First-principles data

Task: estimate the revTPSS result for Ho3Co4Ga4 (Immm, orthorhombic) (remark: 4f moments left out).
Answer: net magnetization 0.0 μB/atom

Task: estimate the DFT-r2SCAN result for Zr2BeSi (P21/m).
Answer: net magnetization 0.0 μB/atom

Q: What does HSE06+D3 give for DyBiSe3 (R3m, rhombohedral) (remark: 4f moments left out)?
A: The net magnetization is 0.0 μB/atom.

Q: What does DFT-r2SCAN give for Hf2ZrN4 (Fd-3m, cubic)?
A: The net magnetization is 0.0 μB/atom.

Task: estimate the r2SCAN+U result for Zn7Ni8VO16 (R-3m, rhombohedral).
Answer: net magnetization 0.0 μB/atom

Task: estimate the DFT-r2SCAN result for Y24Al7WO48 (P1) (remark: the magnetic order is undecided).
Answer: net magnetization 0.0 μB/atom

Q: What does DFT-r2SCAN give for Rh2Bi3 (P63/mmc)?
A: The net magnetization is 0.0 μB/atom.

Q: What does DFT-r2SCAN give for FeAlB (Cmcm, orthorhombic)?
A: The net magnetization is 0.5 μB/atom.

Task: estimate the DFT-r2SCAN result for Li32Ta31WO64 (Cm, monoclinic) (remark: the magnetic order is undecided).
Answer: net magnetization 0.0 μB/atom

Task: estimate the DFT-r2SCAN result for Y2PdAg (Fm-3m, cubic).
Answer: net magnetization 0.0 μB/atom

Q: What does r2SCAN+rVV10 give for Mg3BN3 (P63/mmc)?
A: The net magnetization is 0.0 μB/atom.

Q: What does DFT-HSE06 give for In2V2O7 (C2/m, monoclinic)?
A: The net magnetization is 0.2 μB/atom.

Task: estimate the HSE06+D3 result for defect chalcopyrite ZnAl2Te4.
Answer: net magnetization 0.0 μB/atom

Q: What does DFT-r2SCAN give for ScAg2Cd (Fm-3m, cubic)?
A: The net magnetization is 0.0 μB/atom.

Task: estimate the DFT-r2SCAN result for alpha-Cs2MoO4.
Answer: net magnetization 0.0 μB/atom

Q: What does DFT-r2SCAN give for Ti3SnC (Pm-3m, cubic)?
A: The net magnetization is 0.0 μB/atom.

Task: estimate the DFT-HSE06 result for RaGe2O5 (Cmce, orthorhombic).
Answer: net magnetization 0.0 μB/atom

Task: estimate the DFT-r2SCAN result for CoNi47Ge16 (I4/mmm, tetragonal).
Answer: net magnetization 0.0 μB/atom

Task: estimate the DFT-r2SCAN result for HfCoNi (Imma) (remark: the magnetic order is undecided).
Answer: net magnetization 0.0 μB/atom

Q: What does DFT-r2SCAN give for HfWRe (I4mm, tetragonal)?
A: The net magnetization is 0.0 μB/atom.

Task: estimate the r2SCAN+rVV10 result for Nb3WMo (C2/m).
Answer: net magnetization 0.0 μB/atom

Task: estimate the DFT-r2SCAN result for ZnCo3Fe8O16 (P1).
Answer: net magnetization 0.7 μB/atom

Q: What does DFT-HSE06 give for perovskite LuGaO3?
A: The net magnetization is 0.0 μB/atom.

Q: What does DFT-r2SCAN give for SrUO4 (Pbcm)?
A: The net magnetization is 0.0 μB/atom.